Simulation summary

When MgS (rock salt, Fm-3m) is measured, the static permittivity is 11. MgS [P63mc] was studied in GGA-PBEsol, where its static dielectric constant κ equals 7. Na4UO5 [I4/m] was studied in r²SCAN, where its static dielectric constant κ equals 11. Mg2SnCdS4 [C2/m] was studied in GGA-PBEsol, where its static dielectric constant κ equals 37. Within GGA-PBEsol, cubic scandium fluoride (-1% axial strain in the [110] direction) is found to have a static dielectric constant κ of 8. CsKCa2As2 [P4mm] was studied in GGA-PBEsol, where its static dielectric constant κ equals 14. Within GGA-PBEsol, Mg3ZnO4 [Pmmm] (+2% biaxial strain in the (100) plane, other dimensions held) is found to have a static dielectric constant κ of 15. lithium gallium nitride (Li3GaN2) [Ia-3] (under biaxial strain of -2% in the (110) plane) was studied in r²SCAN, where its static dielectric constant κ equals 10. Within GGA-PBEsol, Na2ZnSiSe4 [I-42m] is found to have a static dielectric constant κ of 8.